[LAK on r2SCAN+rVV10 geometries] I-substituted 2H-WS2 (P63/mmc, 6.25% of the S sublattice, 2.3×10²¹ dopants/cm³), layered bulk crystal, periodic neutral dopants, pristine r2SCAN+rVV10 cell, no SOC (remark: not checked against measurements): conduction valley energy at k = K + 0.25(H − K) relative to the CBM in the undoped host = 0.162 eV, doping-induced change in the separation from the CB minimum of the conduction valley at 0.25 of the way from K to H = 0.304 eV
[TASK on r2SCAN+rVV10 geometries] 2H-stacked WSe2 (P63/mmc) in which phosphorus substitutes for 1% of the selenium atoms (impurity density 3.2×10²⁰ cm⁻³), layered bulk crystal, periodic neutral dopants, pristine r2SCAN+rVV10 cell, no SOC (remark: not checked against measurements): conduction valley energy at k = K + 0.25(H − K) relative to the CBM in the undoped host = 0.186 eV, doping-induced change in the separation from the CB minimum of the conduction valley at 0.25 of the way from K to H = -0.005 eV, Ev − Ev,K (undoped host) = 0.222 eV, doping-induced change in the energy separation between the valence band maximum and the valence valley at K = 0.029 eV
[TASK on r2SCAN+rVV10 geometries] 2H-WSe2 (P63/mmc) with Te on 6.25% of the Se sites (2.0×10²¹ cm⁻³), bulk layered crystal, periodic array of neutral dopants, at the undoped r2SCAN+rVV10 lattice, no spin-orbit coupling (remark: not checked against measurements): conduction valley energy at k = K + 0.25(H − K) relative to the CBM in the undoped host = 0.096 eV, doping-induced change in the separation from the CB minimum of the conduction valley at 0.25 of the way from K to H = 0.110 eV, Ev − Ev,K (undoped host) = 0.222 eV, doping-induced change in the energy separation between the valence band maximum and the valence valley at K = -0.023 eV
[LAK on r2SCAN+rVV10 geometries] 2H-MoSe2 (P63/mmc) with Mn on 4.17% of the Mo sites (6.7×10²⁰ cm⁻³), bulk layered crystal, periodic array of neutral dopants, at the undoped r2SCAN+rVV10 lattice, site symmetry mm2, no spin-orbit coupling (remark: not checked against measurements; another form is close in energy, and other methods may prefer it): conduction valley energy at k = K + 0.25(H − K) relative to the CBM in the undoped host = 0.172 eV, doping-induced change in the separation from the CB minimum of the conduction valley at 0.25 of the way from K to H = 0.044 eV, Ev − Ev,K (undoped host) = 0.313 eV
[HSE06 on r2SCAN+rVV10 geometries] 2H-WSe2 (P63/mmc) with Br on 2.08% of the Se sites (6.7×10²⁰ cm⁻³), bulk layered crystal, periodic array of neutral dopants, at the undoped r2SCAN+rVV10 lattice, no spin-orbit coupling (remark: not checked against measurements; its carriers are neither clearly free nor bound): conduction valley energy at k = K + 0.25(H − K) relative to the CBM in the undoped host = 0.256 eV, doping-induced change in the separation from the CB minimum of the conduction valley at 0.25 of the way from K to H = 0.080 eV, Ev − Ev,K (undoped host) = 0.190 eV, doping-induced change in the energy separation between the valence band maximum and the valence valley at K = -0.010 eV
[r2SCAN on r2SCAN+rVV10 geometries] Sb-substituted 2H-MoSe2 (P63/mmc, 6.25% of the Se sublattice, 2.0×10²¹ dopants/cm³), layered bulk crystal, periodic neutral dopants, pristine r2SCAN+rVV10 cell, no SOC (remark: not checked against measurements): conduction valley energy at k = K + 0.25(H − K) relative to the CBM in the undoped host = 0.179 eV, doping-induced change in the separation from the CB minimum of the conduction valley at 0.25 of the way from K to H = 0.067 eV, Ev − Ev,K (undoped host) = 0.323 eV